Computed values

Q: What does DFT (PBE) give for MgCoO₂ (Ama2) (remark: doubtful)?
A: The electron effective mass is 2.59 m_e.

Task: estimate the DFT (PBE) result for RbLaHfZrO₆ (Cm) (remark: doubtful).
Answer: electron effective mass 0.79 m_e

Task: estimate the DFT (PBEsol) result for lead metatantalate (Pnma).
Answer: electron effective mass 1.08 m_e

Q: What does DFT (PBE) give for Zr2Si3O10 (C2) (remark: doubtful: it relaxed to a cell whose proportions differ from the given one's by over 8%)?
A: The electron effective mass is 0.84 m_e.

Q: What does DFT-LDA give for hafnium silicate (Fmmm) (+2.4% biaxial strain in (100), no Poisson relaxation) (remark: doubtful)?
A: The electron effective mass is 1.22 m_e.

Task: estimate the rev-vdW-DF2 result for ordered WSe₁.₅Te₀.₅ (P3m1) (at a pressure of 2 GPa).
Answer: electron effective mass 0.45 m_e

Task: estimate the revTPSS result for MgCd₄Zn₃O₈ (Pm) (under uniaxial strain of -2.4% in the [001] direction) (remark: doubtful: the gap is so narrow that the bands may be inverted).
Answer: electron effective mass 0.07 m_e

Task: estimate the PBE+D3(BJ) result for MgCdZn₂Te₄ (Cm) ((001) in-plane biaxial strain of +0.75%).
Answer: electron effective mass 0.11 m_e

Task: estimate the DFT (PBE) result for Pb₂Si₃C₅ (Cm).
Answer: electron effective mass 0.32 m_e

Q: What does GFN1-xTB (tight binding) give for a two-dimensional structure of MoW₃S₂Se₆?
A: The electron effective mass is 0.54 m_e.

Task: estimate the DFT (PBE) result for InGaO₃ II ((0001) in-plane biaxial strain of -2%).
Answer: electron effective mass 0.21 m_e

Task: estimate the optB88-vdW result for Ca₂WMoO₈ (C2) (under uniaxial strain of -3.6% in the [010] direction) (remark: doubtful).
Answer: electron effective mass 5.90 m_e

Task: estimate the SCAN result for a two-dimensional structure of In₆Se₅S.
Answer: electron effective mass 0.20 m_e

Task: estimate the r2SCAN meta-GGA result for ordered AlAs₀.₇₅P₀.₂₅ (P4̄3m).
Answer: electron effective mass 0.30 m_e

Task: estimate the DFT (PBEsol) result for Sc2LuAlO6 (P-6m2).
Answer: electron effective mass 0.59 m_e

Q: What does PBE+D3(BJ) give for Mo₄S₆SeTe (Pm) (+2.25% [010]/[001] shear strain)?
A: The electron effective mass is 0.73 m_e.